First-principles data

We ran DFT-HSE06 on cubic HfVF6 (space group Fm-3m) and found that its high-frequency relative permittivity is 2.07, its refractive index is 1.44, its optical anisotropy Δn is 0.000, its reflectance R (hν < E_g) is 0.033 and its electronic contribution to the polarizability is 8.50 Å³ per formula unit.
We ran DFT-HSE06 on orthorhombic LaGaO3 (space group Imma) and found that its high-frequency relative permittivity is 4.38, its refractive index is 2.09, its optical anisotropy Δn is 0.047, its reflectance R (hν < E_g) is 0.125 and its electronic contribution to the polarizability is 7.46 Å³ per formula unit.
We ran DFT-r2SCAN on Ba2ZnF6 (space group I4/mmm) and found that its high-frequency relative permittivity is 2.52, its ionic dielectric constant ε_ion is 12.9, its refractive index is 1.59, its optical anisotropy Δn is 0.011, its reflectance R (hν < E_g) is 0.051 and its electronic contribution to the polarizability is 10.9 Å³ per formula unit.
We ran DFT-HSE06 on tetragonal K2CuP2O7 (space group P-421m) and found that its high-frequency relative permittivity is 2.43, its refractive index is 1.56, its optical anisotropy Δn is 0.101, its reflectance R (hν < E_g) is 0.048 and its electronic contribution to the polarizability is 13.8 Å³ per formula unit.
We ran PBEsol+U on orthorhombic EuTmCuS3 (space group Cmcm) and found that its high-frequency relative permittivity is 7.51, its ionic dielectric constant ε_ion is 8.43, its refractive index is 2.74, its optical anisotropy Δn is 0.143, its reflectance R (hν < E_g) is 0.217 and its electronic contribution to the polarizability is 19.8 Å³ per formula unit.
We ran DFT-HSE06 on RaF2 (space group Fm-3m) and found that its high-frequency relative permittivity is 2.23, its refractive index is 1.49, its optical anisotropy Δn is 0.000, its reflectance R (hν < E_g) is 0.039 and its electronic contribution to the polarizability is 4.54 Å³ per formula unit.
When cubic CaCu3Sn4O12 (space group Im-3) is calculated with r2SCAN and HSE06, the high-frequency relative permittivity is 4.24, the ionic dielectric constant ε_ion is 14.0, the refractive index is 2.06, the optical anisotropy Δn is 0.000, the reflectance R (hν < E_g) is 0.120 and the electronic contribution to the polarizability is 27.9 Å³ per formula unit.
When ZnMnSnF6 (space group P-31c) is calculated with DFT-HSE06, the high-frequency relative permittivity is 2.68, the refractive index is 1.64, the optical anisotropy Δn is 0.004, the reflectance R (hν < E_g) is 0.058 and the electronic contribution to the polarizability is 11.2 Å³ per formula unit.